Task: estimate the r²SCAN with a full core hole result for an O atom (neighbours Ga at 1.85 Å (which has 3 O), Zn at 1.94 Å (4 O), In at 2.12 Å (6 O); 2.89 Å from the defect) at an O vacancy (charge 0; the missing O was bonded to 1 In, 1 Ga and 1 Zn; nearest metals Ga at 1.6 Å, In at 1.8 Å, Zn at 1.9 Å, Zn at 3.1 Å and Zn at 3.1 Å) in amorphous InGaZnO4 of low density (5.53 g/cm³) (1 eV broadening, energy scale calibrated to ZnO's measured peak) (remark: not checked against measurements; a learned potential made the glass; includes a lasting rearrangement of the glass).
Answer: oxygen K-edge photoabsorption cross section at peak 1 of 4 0.76 Mb, oxygen K-edge photoabsorption cross section at peak 2 of 4 0.87 Mb, peak absorption cross section σ_peak at the oxygen K edge (3rd peak out of 4) 0.71 Mb and O K-edge XAS intensity at the top of peak 4 of 4 (as a cross section) 0.40 Mb

Task: estimate the optB88-vdW//r²SCAN+rVV10 result for the reaction O-H* + SiH(NMe2)3 → O-Si(NMe2)3* + H2 (SiH(NMe2)3 = tris(dimethylamino)silane) on methylated a-SiO₂ slab modeling SiOCH, bearing 2.8 Si-CH₃ groups and 1.4 OH groups per nm² (surface cell area 1.45 nm²) (remark: not checked against measurements; one patch of a glass that a learned potential made; the slab may have a lower form).
Answer: E(adsorbed products) − E(separated reactants) -2.07 eV, ΔE_rxn (separated reactants → separated products) -1.95 eV and by-product desorption energy 0.12 eV